{"compound": "hexagonal K5AuP2", "space_group": "No. 194", "method": "r2SCAN+rVV10", "formation energy from the elements [eV per atom]": -0.49}
{"compound": "stannite Cu2ZnGeS4", "space_group": "No. 121", "system": "(001) facet", "method": "r2SCAN+rVV10", "remark": "may be polar", "specific surface energy [J/m^2]": 1.49}
{"compound": "CsCuSe4", "space_group": "P212121", "method": "DFT (r2SCAN)", "G-modulus [GPa]": 9, "Young's modulus E [GPa]": 23}
{"compound": "monoclinic Nb5Mo", "space_group": "No. 12", "method": "r2SCAN+rVV10", "compression modulus [GPa]": 190}
{"compound": "monoclinic Sr7Ag8Cd(AsO4)8", "space_group": "No. 8", "method": "hybrid DFT (HSE06)", "theoretical electronic band gap [eV]": 3.03}
{"compound": "trigonal Ho2O2Se", "space_group": "No. 164", "method": "optB86b-vdW", "crystal density [g/cc]": 8.66, "E_hull (compound itself excluded from the hull) [meV atom⁻¹]": -94}
{"compound": "trigonal Hf3MnFe8", "space_group": "No. 156", "method": "DFT (r2SCAN)", "crystal density [g/cc]": 10.23, "E_hull (compound itself excluded from the hull) [meV atom⁻¹]": 18, "cohesive energy [eV per atom]": 5.16, "DOS at the Fermi level [per eV per atom]": 0.37}
{"compound": "trigonal Hf4Sn2CN", "space_group": "No. 164", "method": "DFT (r2SCAN)", "total magnetic moment per atom [μ_B/atom]": 0.00}